Simulation summary

crystal; symmetry; method; volume [Å³ per atom]
CsClO4·H2O; C2; r²SCAN+rVV10; 14.3